Simulation summary

With r2SCAN+rVV10 on rescaled PBEsol geometries, we obtain for the [1-10] step on the (110) surface of cubic rhodium (Fm-3m) (vicinal model: unreconstructed (5 5 -1), single-height steps, terrace width = 9.4 Å) (remark: this method missed its lab check; not converged with the slab's thickness or the k-mesh; run without spin, though a magnetic state lies lower) a step formation energy per period of 10 meV and a step formation energy per length of 3.6 meV/Å. With r²SCAN, we obtain for a primary knock-on aluminum atom in alumina (corundum lattice, primary knock-on atom with 6 bonds to O, 190-atom simulation cell at 0 K, initial velocity along [0.22 -0.47 0.25 1], 41° off the direction of a bond partner, impact parameter 0.7 Å for the Al atom 2.6 Å ahead, one run at a recoil energy of 39.1 eV) (remark: not checked against measurements) an energy stored in the relaxed damage of 3.71 eV. With LAK on r2SCAN geometries, we obtain for an O atom (bonded to 3 In; 2.66 Å from the defect) at an O vacancy (charge 0; the missing O was bonded to 3 In and 1 Zn; nearest metals In at 2.1 Å, In at 2.1 Å, Zn at 2.6 Å, In at 2.9 Å and Zn at 3.7 Å) in amorphous In-Ga-Zn oxide (In:Ga:Zn = 10:1:1) (remark: such values missed their lab check; a learned potential made the glass) a quadrupole coupling C_Q of ¹⁷O of 4.30 MHz. Calculations on the etch step *RuCl2 + *Cl → RuCl3(g) (the Ru is an adatom, and takes Cl from the terrace) on (110) surface of RuAl with 4.0 terrace Cl per nm² (1.00 nm² surface cell) with RPBE//r2SCAN+rVV10 (remark: not checked against measurements; its electronic state is in doubt; r2SCAN+rVV10's magnetism here may be an artefact) yield an activation barrier of 0.84 eV and a reverse barrier (from an intermediate) of 0.19 eV.